Simulation summary

[r²SCAN+rVV10] AuSiV6 (space group #200): G-modulus = 105 GPa, Young modulus = 269 GPa
[r²SCAN+rVV10] Ag2Br6Mo (space group #148): G-modulus = 9 GPa, Young modulus = 24 GPa
[r2SCAN] IrLaZr (space group #129): G-modulus = 19 GPa, Young modulus = 55 GPa
[r2SCAN] O11Sr4Zr4 (space group #6): G-modulus = 80 GPa, Young modulus = 202 GPa
[r2SCAN] CoNi2O4 spinel (space group #227): G-modulus = 72 GPa, Young modulus = 195 GPa
[r2SCAN] As4Zr7 (space group #12): G-modulus = 61 GPa, Young modulus = 159 GPa
[r²SCAN+U+rVV10] Cu5O10V2 (space group #2): G-modulus = 39 GPa, Young modulus = 98 GPa
[r2SCAN] FeSn4 (space group #67): G-modulus = 22 GPa, Young modulus = 58 GPa
[r2SCAN] Cu2LiP2Tb (space group #164): G-modulus = 63 GPa, Young modulus = 154 GPa
[r²SCAN+rVV10] NiGeSb (space group Pbca): G-modulus = 69 GPa, Young modulus = 173 GPa
[r²SCAN+rVV10] SrCuGe3 (space group I4mm): G-modulus = 38 GPa, Young modulus = 97 GPa
[r2SCAN] kesterite BeCu2Se4Sn: G-modulus = 31 GPa, Young modulus = 81 GPa
[r2SCAN] Ti3NbN4 (space group Pm-3m): G-modulus = 190 GPa, Young modulus = 472 GPa
[r2SCAN] L12 TiPt3 (space group Pm-3m): G-modulus = 119 GPa, Young modulus = 308 GPa
[r2SCAN] Fe2CoAl4 (space group C2/m): G-modulus = 73 GPa, Young modulus = 182 GPa
[r2SCAN] C4TaTi4 (space group #87): G-modulus = 160 GPa, Young modulus = 389 GPa
[r²SCAN+rVV10] BaKPSe4 (space group #62): G-modulus = 9 GPa, Young modulus = 23 GPa
[r²SCAN+rVV10] rhombohedral Bi2Se3 (space group R-3m): G-modulus = 20 GPa, Young modulus = 51 GPa [experimental value: Bi2Se3 (R-3m): Young's modulus = 110.2 GPa (Se-deficient, Bi-rich, c-axis-oriented film on InP(111), nanoindentation)]
[r2SCAN] ordered Cd0.5Zn0.5SnAs2 (space group #82): G-modulus = 30 GPa, Young modulus = 77 GPa
[r2SCAN] As4Nb2O15 (space group #4): G-modulus = 25 GPa, Young modulus = 60 GPa
[r2SCAN] CaCuPtZn4 (space group #65): G-modulus = 33 GPa, Young modulus = 89 GPa
[r2SCAN] Sm2CoC (space group Immm): G-modulus = 32 GPa, Young modulus = 81 GPa
[r2SCAN] Cu4Sn (space group #87): G-modulus = 38 GPa, Young modulus = 103 GPa
[r2SCAN] HfOZr2 (space group #15): G-modulus = 71 GPa, Young modulus = 184 GPa
[r²SCAN+U] Mg8Mn3O11 (space group R-3m): G-modulus = 110 GPa, Young modulus = 270 GPa
[r2SCAN] Ba3InCrO6 (space group R-3c): G-modulus = 53 GPa, Young modulus = 138 GPa
[r2SCAN] NbW4 (space group R-3m): G-modulus = 133 GPa, Young modulus = 347 GPa
[r2SCAN] 4H-MnO3Sr (space group #194): G-modulus = 82 GPa, Young modulus = 205 GPa
[r²SCAN+U+rVV10] K3O8V3 (space group #164): G-modulus = 38 GPa, Young modulus = 96 GPa
[r2SCAN] eta-TiNi3 (space group P63/mmc): G-modulus = 108 GPa, Young modulus = 277 GPa
[r²SCAN+rVV10] Ag2BaS4Sn (space group #23): G-modulus = 18 GPa, Young modulus = 46 GPa
[r²SCAN+rVV10] G-phase Co16Ge7Hf6: G-modulus = 112 GPa, Young modulus = 281 GPa